Calculated properties

NbTiLa2O3N3(1 0 0) surface in P21 / r2SCAN meta-GGA / ionization potential 5.05 eV
ScBiTeO6(0001) surface in P-31c / r2SCAN meta-GGA / ionization potential 5.78 eV
Ti2HfO6(3 1 -1) surface in P21/c / r2SCAN meta-GGA / ionization potential 7.49 eV
Al2Ga4P4S3(0 1 0) surface in Pmn21 / r2SCAN meta-GGA / ionization potential 6.53 eV
Al2CoCu3O6(1 3 -1) surface in C2/m, without spin polarization / r2SCAN meta-GGA / ionization potential 4.87 eV
InScSe2(0001) surface in R-3m / r2SCAN meta-GGA / ionization potential 4.53 eV
Al2InSb3(0 1 0) surface in Cc / r2SCAN+rVV10 / ionization potential 4.97 eV
Zn2CaBa2As2F4(1 0 5) surface in I4/mmm / r2SCAN meta-GGA / ionization potential 3.33 eV
ilmenite-type SnTiO3(0001) surface in R-3 / r2SCAN+rVV10 / ionization potential 4.93 eV
BeZnSeS(11-20) surface in R3m / r2SCAN+rVV10 / ionization potential 6.31 eV
inverse spinel magnesium gallate(1 1 0) surface in P4122 / r2SCAN meta-GGA / ionization potential 6.61 eV
stannite Cu2ZnSiS4 in I-42m, (001) surface / r2SCAN meta-GGA / ionization potential 4.91 eV
Rb2HfO3 in Cmce, (010) surface / r2SCAN meta-GGA / ionization potential 3.88 eV
Li3YAs2 in P-3m1, (0001) surface / r2SCAN meta-GGA / ionization potential 3.04 eV
SiO(O2) in C2/c, (22-1) surface / r2SCAN meta-GGA / ionization potential 8.09 eV
Cs4GaAlBi4 in Pnma, (210) surface / r2SCAN meta-GGA / ionization potential 3.18 eV